First-principles data

Ga₂AlNP₂ (space group P3m1); r2SCAN; theoretical highest occupied to lowest unoccupied eigenvalue gap 0.000 eV
Nd2CN2O2 (space group P-3m1), (10-11) surface, 6.2 Å film; PBEsol; EA 2.38 eV
ordered Cd₀.₅Zn₀.₅O (010) surface (space group Pna2₁), 3.4 Å thin film; PBEsol (remark: doubtful: this method may have relaxed the cell to another structure than the given one); theoretical energy band gap 1.60 eV
TaNb₂Si₂ (100) surface (space group P4/mbm), 13.4 Å thin film; SOGGA; work function φ 4.27 eV
TlNO₂ (10-10) surface (space group P3₁21), 6.4 Å thin film; HSE06; theoretical energy band gap 3.27 eV
Li2BaCd2Ge2 (space group R-3m), Pb substituting for Ge, 1 in 8; PBEsol; ΔE_sub 0.34 eV
Zr₂CoSi₂ (010) surface (space group C2/m), 7.7 Å thin film; HSE06; work function φ 4.20 eV
MgZr₂, slab cut parallel to the (10-11) plane, approx. thickness 14 Å, Cd instead of the outermost Mg; LDA; N(E) within ~0.2 eV of EF 0.940 states/eV per atom
SrAu2AgZn2 (space group P-3m1); LDA; N(E) within ~0.2 eV of EF 0.383 states/eV per atom
LaPtGe₃ (100) surface (space group I4mm), 4.5 Å thin film; PBEsol; specific surface energy 0.94 J/m^2
Ca₂CdBi₂ (100) surface (space group Cmc2₁), 9.5 Å thin film; r2SCAN; specific surface energy 0.72 J/m^2
In₂SnBr₂I₂ (space group C2/m); PBEsol; frequency of the lowest Γ-point optical mode (negative values denote imaginary frequencies) 28.38 1/cm
SnSeTe (space group Pnma); r2SCAN (remark: doubtful: it includes the strain energy of another functional's geometry); formation energy per atom -0.22 eV atom⁻¹
Li₂CaI₄ (110) surface (space group C2/m), 4.3 Å thin film; HSE12s; E_vac − E_VBM 7.11 eV
FeIr₂Rh (110) surface (space group Pmm2), 8.7 Å thin film; r2SCAN (remark: not the ground state); N(E) within ~0.2 eV of EF 1.110 states/eV per atom; near-EF spin polarization -2.93 %; maximum local spin moment 3.269 Bohr magnetons
Ca2V2O7 (space group C2/m); r2SCAN+D3(BJ)-ATM; formation energy per atom -3.03 eV atom⁻¹; vs lab value: Ca2V2O7 (P-1): formation enthalpy -3083.4 kJ/mol, or -2.9052 eV/atom (298 K)
L12 TiPt₃ (space group Pm-3m); r2SCAN-L; N(E) within ~0.4 eV of EF 0.770 states/eV per atom
AuAgCu₂ (space group Pmmm); r2SCAN; N(E) within ~0.2 eV of EF 0.264 states/eV per atom; Fermi-surface average of vF 10.78 10⁵ m/s
La₆SnBi (space group P4/mmm), neutral La monovacancy (V_La) (next to 4 Bi and 8 La), periodic cell with 32 atoms; r2SCAN-L; N(E) within ~0.4 eV of EF 1.297 states/eV per atom
HfIr₂Zn (110) surface (space group Fm-3m), 6.6 Å thin film; r2SCAN (remark: doubtful); N(E) within ~0.2 eV of EF 0.514 states/eV per atom
LiBeAs (space group P63mc); r2SCAN+D4; electron band mass 0.40 m₀
ZnGeO₃ (space group Pnma), In atom occupying a Zn lattice site (In_Zn), site fraction 1/8; SevenNet-l3i5 (machine-learned potential); ΔE_sub 0.24 eV
CsTl₂NbTe₄ (001) surface (space group I-42m), 4.5 Å thin film; r2SCAN; EA 3.42 eV
Ga₆PAs₃Sb₂ (space group C222), neutral Sb monovacancy (V_Sb), periodic cell with 24 atoms; HSE06 (remark: doubtful); net μ_spin per cell 0.500 Bohr magnetons; maximum local spin moment 0.089 Bohr magnetons